Compound; Symmetry; Case; Functional; Result
BaSb2O4; C222_1, No. 20; -; a learned potential, harmonic, on a structure that the potential relaxed and DFT didn't; "lowest optical phonon at Γ (negative if imaginary) by a learned potential 30 cm⁻¹; highest phonon at Γ without the LO shift by a learned potential 658 cm⁻¹; lowest phonon among the waves that double the cell (negative if imaginary) by a learned potential 17 cm⁻¹; most imaginary phonon (negative, or 0 if there is none) by a learned potential 0 cm⁻¹; top of the phonon spectrum by a learned potential 679 cm⁻¹; mean phonon frequency by a learned potential 286 cm⁻¹"
CrBrCl; Pmn2_1, No. 31; -; PET-OMat, harmonic (on a structure that the potential relaxed and DFT didn't); "lowest optical phonon at Γ (negative if imaginary) by a learned potential 35 cm⁻¹; highest phonon at Γ without the LO shift by a learned potential 304 cm⁻¹; lowest phonon among the waves that double the cell (negative if imaginary) by a learned potential 26 cm⁻¹; most imaginary phonon (negative, or 0 if there is none) by a learned potential 0 cm⁻¹; top of the phonon spectrum by a learned potential 311 cm⁻¹; mean phonon frequency by a learned potential 143 cm⁻¹"
BaTaNbO6; P-6c2, No. 188; -; PET-MAD, harmonic (on a structure that the potential relaxed and DFT didn't); "lowest optical phonon at Γ (negative if imaginary) by a learned potential -45 cm⁻¹; highest phonon at Γ without the LO shift by a learned potential 747 cm⁻¹; lowest phonon among the waves that double the cell (negative if imaginary) by a learned potential -42 cm⁻¹; most imaginary phonon (negative, or 0 if there is none) by a learned potential -45 cm⁻¹; top of the phonon spectrum by a learned potential 764 cm⁻¹"
ScICl; C2/m, No. 12; -; a learned potential, harmonic, on a structure that the potential relaxed and DFT didn't; "lowest optical phonon at Γ (negative if imaginary) by a learned potential 60 cm⁻¹; highest phonon at Γ without the LO shift by a learned potential 283 cm⁻¹; lowest phonon among the waves that double the cell (negative if imaginary) by a learned potential 19 cm⁻¹; most imaginary phonon (negative, or 0 if there is none) by a learned potential 0 cm⁻¹; top of the phonon spectrum by a learned potential 296 cm⁻¹; mean phonon frequency by a learned potential 153 cm⁻¹"
cubic perovskite RbVF3; -; element: V; a learned potential, harmonic, on a structure that the potential relaxed and DFT didn't; "lowest optical phonon at Γ (negative if imaginary) by a learned potential 121 cm⁻¹; highest phonon at Γ without the LO shift by a learned potential 464 cm⁻¹; lowest phonon among the waves that double the cell (negative if imaginary) by a learned potential 84 cm⁻¹; most imaginary phonon (negative, or 0 if there is none) by a learned potential 0 cm⁻¹; top of the phonon spectrum by a learned potential 523 cm⁻¹; mean phonon frequency by a learned potential 234 cm⁻¹"
K2CdSiS4; I-42m, No. 121; -; a learned potential, harmonic, on a structure that the potential relaxed and DFT didn't; "lowest optical phonon at Γ (negative if imaginary) by a learned potential 80 cm⁻¹; highest phonon at Γ without the LO shift by a learned potential 510 cm⁻¹; lowest phonon among the waves that double the cell (negative if imaginary) by a learned potential 34 cm⁻¹; most imaginary phonon (negative, or 0 if there is none) by a learned potential 0 cm⁻¹; top of the phonon spectrum by a learned potential 556 cm⁻¹; mean phonon frequency by a learned potential 213 cm⁻¹"
RbBaGdH6; P-6, No. 174; -; PET-OMat, harmonic (on a structure that the potential relaxed and DFT didn't); "lowest optical phonon at Γ (negative if imaginary) by a learned potential 43 cm⁻¹; highest phonon at Γ without the LO shift by a learned potential 1221 cm⁻¹; lowest phonon among the waves that double the cell (negative if imaginary) by a learned potential 38 cm⁻¹; most imaginary phonon (negative, or 0 if there is none) by a learned potential 0 cm⁻¹; top of the phonon spectrum by a learned potential 1223 cm⁻¹; mean phonon frequency by a learned potential 545 cm⁻¹"
2H-AlP; -; -; PET-MAD, harmonic (on a structure that the potential relaxed and DFT didn't); "lowest optical phonon at Γ (negative if imaginary) by a learned potential 113 cm⁻¹; highest phonon at Γ without the LO shift by a learned potential 436 cm⁻¹; lowest phonon among the waves that double the cell (negative if imaginary) by a learned potential 90 cm⁻¹; most imaginary phonon (negative, or 0 if there is none) by a learned potential 0 cm⁻¹; top of the phonon spectrum by a learned potential 493 cm⁻¹; mean phonon frequency by a learned potential 306 cm⁻¹"